First-principles data

Ag₂TeS₃ (Cc), (021) surface plane by r2SCAN+rVV10 -> surface formation energy 0.40 J m⁻²
Ni₁₂Be₅AlSi₆ (P3), (21̄1̄3) surface plane, NSP calculation by r2SCAN -> surface formation energy 2.10 J m⁻²
K₅BaNb₆O₁₈ (P3̄m1), (011̄2) surface plane by r2SCAN -> surface formation energy 1.00 J m⁻²
YCrRu (Imma), (010) surface plane by r2SCAN -> surface formation energy 1.68 J m⁻²
Co₂Al₂Si (P4̄c2), (102) surface plane, NSP calculation by r2SCAN -> surface formation energy 1.73 J m⁻²
α-cristobalite silica (P4₁2₁2), (113) surface plane by r2SCAN -> surface formation energy 1.79 J m⁻² [experimental value: SiO2 (phase not stated): mean surface energy 0.2577 J/m² (powder, filler surface in air, sum of dispersion and polar components, gravimetric wetting measurement)]
Zr₂Co₂In (P4/mbm), (211) surface plane by r2SCAN -> surface formation energy 1.88 J m⁻²
mercury titanate (R3c), (022̄1) surface plane by r2SCAN -> surface formation energy 0.88 J m⁻²
Be₄As₂S (I4̄m2), (101) surface plane by r2SCAN+rVV10 -> surface formation energy 0.72 J m⁻²
Ni₈Be₃AlSi₄ (R3), (011̄2) surface plane, NSP calculation by r2SCAN -> surface formation energy 2.06 J m⁻²
Co₇B (Im3̄m), (111) surface plane by r2SCAN (remark: perhaps lowered by a distortion) -> surface formation energy 2.11 J m⁻²
Zr₆MnRu₃Zn₂O₂ (R3̄m), (0001) surface plane by r2SCAN -> surface formation energy 1.93 J m⁻²
Zr₅P₁₀O₂₈F₁₄ (C2/m), (201̄) surface plane by r2SCAN+rVV10 (remark: perhaps lowered by a distortion) -> surface formation energy 0.14 J m⁻²
GdBrCl (P6₃mc), (112̄8) surface plane by r2SCAN+rVV10 -> surface formation energy 0.54 J m⁻²
zinc-blende HgSe (F-43m), (100) surface by r2SCAN+rVV10 -> surface formation energy 0.25 J m⁻²
Ta₂OsSi (P4₂/n), (100) surface plane by r2SCAN -> surface formation energy 2.46 J m⁻²
Y₄SbO₄I (C2/m), (100) surface plane by r2SCAN -> surface formation energy 0.58 J m⁻²
potassium ferrite (Cc), (110) surface plane by r2SCAN -> surface formation energy 0.62 J m⁻²
TiMo6Mn (R-3m), (10-11) surface by PBEsol -> surface formation energy 3.01 J m⁻²
HgI2 (P-3m1), (01-12) surface by r2SCAN+rVV10 (remark: perhaps lowered by a distortion) -> surface formation energy 0.17 J m⁻²
D019 Fe₃Ga (P6₃/mmc), (112̄0) surface plane by r2SCAN -> surface formation energy 2.03 J m⁻²
WRe3 (P42/mmc), (101) surface by r2SCAN -> surface formation energy 3.37 J m⁻²
ScV2Pd4Sb4 (I-42m), (211) surface by r2SCAN -> surface formation energy 1.10 J m⁻²
SrHoCuFeO₅ (P4mm), (101) surface plane by r2SCAN+U (remark: may be polar) -> surface formation energy 1.12 J m⁻²
BaSbAs2 (C2/m), (201) surface by r2SCAN+rVV10 -> surface formation energy 0.63 J m⁻²
LiSbN₂ (R3̄m), (112̄3) surface plane by r2SCAN (remark: may be polar) -> surface formation energy 1.80 J m⁻²
AuZn (P2₁3), (201) surface plane by r2SCAN -> surface formation energy 0.96 J m⁻²
ZnGe₂(NH₃)₂(CH₃)₂SeS₃ (P1), (100) surface plane by r2SCAN (remark: may be polar) -> surface formation energy 0.18 J m⁻²
Rb₆Ba₂CaI₁₂ (R3̄), (112̄0) surface plane by r2SCAN -> surface formation energy 0.11 J m⁻²
NbO-type molybdenum mononitride, (100) surface plane by r2SCAN -> surface formation energy 1.79 J m⁻²
CoPd₅Si₃ (Amm2), (140) surface plane by r2SCAN -> surface formation energy 1.51 J m⁻²
NaCrTe₂ (P6₃mc), (101̄2) surface plane by r2SCAN (remark: may be polar) -> surface formation energy 0.46 J m⁻²